Within ωB97M-V/C-PCM//B3LYP-D4, the attack of NH$_3$ on Sn(CH$_3$)(OH)$_2$-OSn(OH)$_2$CH$_3$ (a cluster representing a tin-oxo resist) that breaks the Sn–O bond in water (3 further explicit waters, etchant at 1 mol/L, a path on which the metal first binds the new group) (remark: this method missed its lab check; the change with temperature is unreliable; the metal has fewer neighbors than in many solids, so may react far more easily than its film; the metal may hold too few waters; ωB97M-V's barriers on metals are below measured ones; forms with a further bridge, which can be much lower, were left out) is found to have a log₁₀(k$_{TST}$/s⁻¹) per bond (80 °C, [etchant] = 1 M) of 8.8. the cleavage of the silicon–bromine bond by aqueous F⁻ on a halogen-etched silicon surface modeled as a Si(SiH$_3$)$_3$–Br cluster (4 further explicit waters, etchant at 1 mol/L, associative path) was studied in LC-ωPBE-D3(BJ)/SMD//B3LYP-D4 (remark: this method missed its lab check; the change with temperature is unreliable; rough, as its top isn't a saddle), where its log₁₀(k$_{TST}$/s⁻¹) per bond (80 °C, [etchant] = 1 M) equals 7.6. Within ωB97M-V/C-PCM//B3LYP-D4, Si-N bond breaking by aqueous NH$_4$⁺/HF$_2$⁻ etchant in the Si nitride model cluster Si(NH$_2$)$_2$(OH)-NH$_2$ (3 further explicit waters, etchant at 1 mol/L, its parts already together, associative path) (remark: this method missed its lab check; the change with temperature is unreliable; ωB97M-V's Si-N barriers are far below those from measured etch rates) is found to have a lg(k/s⁻¹) per bond from Eyring theory at 80 °C and c(preassociated etchant) = 1 mol/L of 7.4. the cleavage of the Si–O bond in the cluster model Si(NH$_2$)$_2$(OH)–OSiH$_3$ of silicon oxynitride by OH⁻ and N(CH$_3$)$_4$⁺ in water (3 further explicit waters, etchant at 1 mol/L, its parts already together, associative path) was studied in r2SCAN-D4/SMD//B3LYP-D4 (remark: this method missed its lab check; the change with temperature is unreliable), where its lg(k/s⁻¹) per bond from Eyring theory at 80 °C and c(preassociated etchant) = 1 mol/L equals 4.8. Si–Si scission by NH$_2$O⁻(aq) at SiHF-Si in a Si(100) cluster model (edge site, H-terminated Si10 cage) (3 further explicit waters, etchant at 1 mol/L, associative path) was studied in r2SCAN-D4/SMD//B3LYP-D4 (remark: this method missed its lab check; the change with temperature is unreliable; another path, with a much lower barrier, may be taken instead), where its log₁₀(k$_{TST}$/s⁻¹) per bond (80 °C, [etchant] = 1 M) equals 6.7. Within ωB97M-V/C-PCM//B3LYP-D4, aqueous-phase scission of the aluminum–phosphorus bond in Al(OH)$_2$(H$_2$O)-PH$_2$ (a molecular model for AlP) by HCl (3 further explicit waters, etchant at 1 mol/L, its parts already together, a path on which the metal first binds the new group) (remark: this method missed its lab check; the change with temperature is unreliable; the metal has fewer neighbors than in many solids, so may react far more easily than its film; the metal may hold too few waters; ωB97M-V's barriers on metals are below measured ones) is found to have a lg(k/s⁻¹) per bond from Eyring theory at 80 °C and c(preassociated etchant) = 1 mol/L of 6.1. the aqueous In(OH)$_2$(H$_2$O)-OIn(OH)$_2$(H$_2$O) + H$_2$PO$_4$⁻ reaction (In–O cleavage, In$_2$O$_3$ cluster model) (3 further explicit waters, etchant at 1 mol/L, a path on which the metal first binds the new group) was studied in ωB97M-V/SMD//B3LYP-D4 (remark: this method missed its lab check; the metal has fewer neighbors than in many solids, so may react far more easily than its film; the metal may hold too few waters; ωB97M-V's barriers on metals are below measured ones; forms with a further bridge, which can be much lower, were left out), where its log₁₀(k$_{TST}$/s⁻¹) per bond (25 °C, [etchant] = 1 M) equals 5.2. the aqueous oxidation of the Si-C bond of Si(OH)2F-CH3 (a cluster model of a low-k organosilicate) by HO2⁻ (3 further explicit waters, etchant at 1 mol/L, multistep oxidation) was studied in LC-ωPBE-D3(BJ)/SMD//B3LYP-D4 (remark: this method missed its lab check; the change with temperature is unreliable), where its log₁₀(k$_{TST}$/s⁻¹) per bond (80 °C, [etchant] = 1 M) equals -10.7. the aqueous cleavage of the Ti-N bond of Ti(NH2)3-NHTi(NH2)3 (a cluster model of a nitrogen-rich nitride of Ti) by HO2⁻ (keeping its O-O bond) (3 further explicit waters, etchant at 1 mol/L, a path on which the metal first binds the new group) was studied in r2SCAN-D4/SMD//B3LYP-D4 (remark: this method missed its lab check; the change with temperature is unreliable; the metal has fewer neighbors than in many solids, so may react far more easily than its film; the metal may hold too few waters; ωB97M-V's barriers on metals are below measured ones; forms with a further bridge, which can be much lower, were left out), where its log₁₀(k$_{TST}$/s⁻¹) per bond (80 °C, [etchant] = 1 M) equals 7.1. Si–N bond rupture upon HF attack on the silicon nitride model compound Si(NH$_2$)$_3$-NH$_2$ in aqueous media (1 further explicit water, etchant at 1 mol/L, associative path) was studied in DLPNO-CCSD(T)/CBS//B3LYP-D4 plus ωB97M-V/SMD solvation (remark: this method missed its lab check; the change with temperature is unreliable; ωB97M-V's Si-N barriers are far below those from measured etch rates), where its log₁₀(k$_{TST}$/s⁻¹) per bond (80 °C, [etchant] = 1 M) equals 8.8. the aqueous cleavage of the Ge-Si bond of GeH2(SiH3)-SiH3 (a cluster model of SiGe) by F⁻ (no further explicit waters, etchant at 1 mol/L, direct path with no adduct) was studied in PBE0-D3(BJ)/SMD//B3LYP-D4 (remark: this method missed its lab check; the change with temperature is unreliable; rough, as its top isn't a saddle; with so few waters the barrier may be far off; ωB97M-V's barriers for Ge and SiGe are far above those from measured etch rates), where its log₁₀(k$_{TST}$/s⁻¹) per bond (80 °C, [etchant] = 1 M) equals -3.1. Within ωB97M-V/C-PCM//B3LYP-D4, Zr–O bond cleavage in Zr(OH)$_3$-OZr(OH)$_3$ (a cluster model of ZrO$_2$) by H$_2$O$_2$ in aqueous solution with the reagent's O–O bond left intact (3 further explicit waters, etchant at 1 mol/L, a path on which the metal first binds the new group) (remark: this method missed its lab check; the change with temperature is unreliable; the metal has fewer neighbors than in many solids, so may react far more easily than its film; the metal may hold too few waters; ωB97M-V's barriers on metals are below measured ones; forms with a further bridge, which can be much lower, were left out) is found to have a log₁₀(k$_{TST}$/s⁻¹) per bond (80 °C, [etchant] = 1 M) of 4.7.